DFT results

When orthorhombic Ca$_2$AlSi [Amm2] is calculated with DFT-PBEsol, the lowest optical phonon at the zone centre (negative if imaginary) is 150.5 cm⁻¹, the electron-phonon coupling constant λ is 0.202 and the electrons' mean free path at 300 K is 8.911 nm.
When trigonal BeZn$_5$Te$_6$ [P3m1] is calculated with DFT (r2SCAN), the lowest optical phonon at the zone centre (negative if imaginary) is 28.02 cm⁻¹.
When CaMgRh2N2 [Fmmm] is calculated with hybrid DFT (HSE06), the lowest optical phonon at the zone centre (negative if imaginary) is 49.72 cm⁻¹.
We ran MACE-MPA-0 (machine-learned potential) on monoclinic gallium antimonate [P2$_1$/c] and found that its lowest optical phonon at the zone centre (negative if imaginary) is 123.8 cm⁻¹.